Computed values

[r2SCAN ΔSCF on r2SCAN+rVV10 geometries] clean NiSi(010) surface (indexed in Pnma with b as the shortest axis), surface Ni atom (bonded to 5 Si, and to Si of the adsorbate; 1.4 Å below the adsorbate-free surface's top heavy atom) beside reacted SiH2 (split into SiH (on Ni and Si) and H (on Ni)), coverage 0.89 per nm² (remark: its lab check passed, but had no case like this; the thin slab distorts; the surface is metastable, as it has a lower form; other products may be lower): core-level Ni 2p3/2 binding-energy shift (relative to the substrate's own line) = -0.28 eV, initial-state part of the Ni 2p3/2 shift (relative to the substrate's own line) = -0.24 eV, final-state (screening) part of the Ni 2p3/2 shift (relative to the substrate's own line) = -0.04 eV